DFT results

Ca12Be17O29 (space group F-43m) by r²SCAN => incompressibility 113 GPa